BaCoRhGe2 (I-4m2) by DFT (r2SCAN) → Fermi-level density of states 0.26 per eV per atom